First-principles data

formula; case; method; remark; ε(+2/0) above the valence band of orthorhombic-phase Hf0.5Zr0.5O2 [eV]; ε(0/-2) above the valence band of orthorhombic-phase Hf0.5Zr0.5O2 [eV]
an O vacancy with added H and F near the interface of orthorhombic Hf0.5Zr0.5O2(100) on amorphous SiO2; 0.3 Å into the orthorhombic Hf0.5Zr0.5O2 from interface 1; r2SCAN; "one site in one model; the same calculation in HSE06 missed its lab check"; 2.73; 4.26